DFT results

Crystal, Symmetry, System, Functional, Result, expt.
cubic LiAu (lithium auride), "Fd-3m, no. 227", -, DFT-PBE, formation energy -0.5 eV atom⁻¹, -
rhombohedral Cs3Sb7 (cesium antimonide), "R3, no. 146", -, HSEsol, formation energy -0.3 eV atom⁻¹, -
Mn2Fe2CoAl2, I4/mmm, -, DFT (r2SCAN), total magnetic moment per atom 0.0 μB/atom, -
monoclinic Tl3SnCl5 (thallium tin chloride), "C2/m, no. 12", -, r²SCAN+rVV10, mean atomic volume 29 Å^3/atom, -
BaTa2Se4, Cmm2, -, DFT (r2SCAN), bulk modulus B 69 GPa, -
cubic MgZrRu2 intermetallic, "Fm-3m, no. 225", -, DFT-PBE, total magnetic moment per atom 0.0 μB/atom, -
SrNi2O2, I41/amd, -, DFT (r2SCAN), mean atomic volume 14 Å^3/atom, -
triclinic Rb17Gd5O16 (rubidium gadolinium oxide), "P-1, no. 2", -, DFT (r2SCAN), D_calc 4.42 g/cm^3; energy relative to competing phases 9 meV/atom; energy of cohesion 4.06 eV atom⁻¹, -
monoclinic LiGaBr3 (lithium gallium bromide), "P2_1/m, no. 11", -, hybrid DFT (HSE06), calculated band gap 4.2 eV, -
RbAs, P21/c, -, hybrid DFT (HSE06), calculated minimum vertical gap between the valence and conduction bands 1.41 eV, -
monoclinic CsMn3O6 (cesium manganese oxide), "Cm, no. 8", -, DFT (r2SCAN), calculated band gap 0.5 eV, -
Mn2NiAuSb2, P-4m2, transition: Curie, "r²SCAN linear response, mean field", Curie temperature TC in the mean-field approximation (linear-response method) 648 K, -
tetragonal LuBN2, "I-42d, no. 122", -, DFT (r2SCAN), calculated minimum vertical gap between the valence and conduction bands 2.12 eV, -
trigonal Ca6Nb2S11 (calcium niobium sulfide), "P-3, no. 147", -, DFT (r2SCAN), D_calc 2.39 g/cm^3; energy relative to competing phases 132 meV/atom; energy of cohesion 4.85 eV atom⁻¹, -
orthorhombic AlSCl, "Pca2_1, no. 29", -, r²SCAN+rVV10, D_calc 2.21 g/cm^3; energy relative to competing phases 12 meV/atom; energy of cohesion 4.22 eV atom⁻¹, AlSCl (orthorhombic): density = 1.87 g/cm³
Ba2FeSbO6, Cmmm, element: Fe, "r²SCAN, calibrated", ⁵⁷Fe isomer shift 0.57 mm/s, -